{"formula": "amorphous SiO2 with 4.1 OH per nm²", "case": "reaction O-H* + MoCl5 → O-MoCl4* + HCl at a full inhibitor layer of 2,2,6,6-tetramethyl-3,5-heptanedione (enol) (bound by Hthd + OH* → C11H19O2* + H2O; 1.4 per nm²), 1.45 nm² cell, gas at 10 Pa", "xc": "transition-state theory on r2SCAN+rVV10", "remark": "not checked against measurements; one patch of a glass that a learned potential made; the reference layer relaxed to a lower form; the slab has a lower form; with estimated vibrations", "Arrhenius activation energy of the reaction from the adsorbed state (400 °C) [eV]": 0.94, "log10 of the prefactor of the reaction from the adsorbed state in s⁻¹ (400 °C)": 11.1, "log10 of the rate constant of the reaction from the adsorbed state in s⁻¹ (400 °C)": 4.1, "log10 of the reverse rate constant in s⁻¹ (400 °C)": 10.4, "log10 of the reaction probability per collision (400 °C)": -8.6}